- KAsHf2O6 [Amm2, orthorhombic]: r²SCAN computed min. direct gap 4.176 eV
- RuCoPbO6 [P312, trigonal]: HSE computed bandgap energy 0.0 eV
- TaNi6As [P4/mmm, tetragonal]: GGA-PBEsol computed bandgap energy 0.0 eV
- Y5LiIn4 [P4/mmm, tetragonal], uniaxial strain ∥ [100]: +0.8%: PET-OMat-S (machine-learned potential) volume per atom 26 Å³ per atom